Calculations on a Zn atom (bonded to 4 O; to 5 O without the defect; 2.33 Å from the defect) at an O vacancy (charge +2; the missing O was bonded to 1 Ga and 3 Zn; nearest metals Zn at 2.3 Å, Zn at 2.8 Å, Zn at 3.3 Å, Zn at 3.3 Å and Zn at 3.6 Å) in amorphous Ga-Zn oxide (Ga:Zn = 1:2) with r²SCAN (remark: not checked against measurements; a learned potential made the glass; includes a lasting rearrangement of the glass; without the cell's charged background, about 0.2 eV higher per unit of positive charge; with the core hole its sign may differ) yield an initial-state Zn 1s core-level shift (CLS) from the mean Zn binding energy in the defect-free film of 0.42 eV and a change in the atom's initial-state Zn 1s binding energy on introducing the defect of 0.45 eV.

With r²SCAN, we obtain for a Zn atom (neighbours O at 1.85, 1.93, 2.05 and 2.09 Å; nearest metal Ga at 2.68 Å) in amorphous ternary oxide containing gallium and zinc in a mole ratio of 2 to 1 (pristine, quenched model 8) (remark: not checked against measurements; a learned potential made the glass) an initial-state Zn 1s core-level shift (CLS) from the mean Zn binding energy in the defect-free film of -0.16 eV.

With r²SCAN, we obtain for a Zn atom (bonded to 5 O; to 6 O without the defect; 2.38 Å from the defect) at an O vacancy (charge +2; the missing O was bonded to 2 In and 2 Zn; nearest metals Zn at 2.1 Å, In at 2.3 Å, In at 2.3 Å, Zn at 2.4 Å and Zn at 3.5 Å) in amorphous oxide with a metal composition of In:Ga:Zn = 2:1:3 (remark: not checked against measurements; a learned potential made the glass; without the cell's charged background, about 0.2 eV higher per unit of positive charge; with the core hole its sign may differ) an initial-state Zn 1s core-level shift (CLS) from the mean Zn binding energy in the defect-free film of -0.31 eV and a change in the atom's initial-state Zn 1s binding energy on introducing the defect of 0.57 eV.

With r²SCAN, we obtain for a Zn atom (bonded to 4 O; 3.32 Å from the defect) at an O vacancy (charge +2; the missing O was bonded to 4 Zn; nearest metals Zn at 1.9 Å, Zn at 2.2 Å, Zn at 2.5 Å, Zn at 2.5 Å and Zn at 3.3 Å) in amorphous ternary oxide containing indium and zinc in a mole ratio of 1 to 5 (remark: not checked against measurements; a learned potential made the glass; without the cell's charged background, about 0.2 eV higher per unit of positive charge; with the core hole its sign may differ) an initial-state Zn 1s core-level shift (CLS) from the mean Zn binding energy in the defect-free film of 0.01 eV and a change in the atom's initial-state Zn 1s binding energy on introducing the defect of 0.01 eV.

With r²SCAN, we obtain for a Zn atom (bonded to 4 O; 2.11 Å from the defect) at an O vacancy with one H 4.0 Å away (charge -1; as H on metal; the missing O was bonded to 2 Ga and 2 Zn; the metals nearest to the vacant site are Ga at 1.3 Å, Zn at 1.8 Å, Zn at 2.1 Å, Zn at 3.2 Å and Zn at 3.4 Å) in amorphous ternary oxide containing gallium and zinc in a mole ratio of 1 to 1 (remark: not checked against measurements; a learned potential made the glass; metals trap two of the electrons; without the cell's charged background, about 0.2 eV higher per unit of positive charge; with the core hole its sign may differ) an initial-state Zn 1s core-level shift (CLS) from the mean Zn binding energy in the defect-free film of -0.06 eV and a change in the atom's initial-state Zn 1s binding energy on introducing the defect of 0.09 eV.

With r²SCAN, we obtain for a Zn atom (bonded to 5 O; 2.36 Å from the defect) at an O vacancy holding two H (charge +2; as one H on metal and a hydroxyl; the missing O was bonded to 4 Zn; nearest metals Zn at 1.9 Å, Zn at 1.9 Å, Zn at 2.3 Å, Zn at 2.9 Å and Zn at 3.1 Å) in amorphous Ga-Zn oxide (Ga:Zn = 1:5) (remark: not checked against measurements; a learned potential made the glass; without the cell's charged background, about 0.2 eV higher per unit of positive charge; with the core hole its sign may differ) an initial-state Zn 1s core-level shift (CLS) from the mean Zn binding energy in the defect-free film of 0.17 eV and a change in the atom's initial-state Zn 1s binding energy on introducing the defect of 0.56 eV.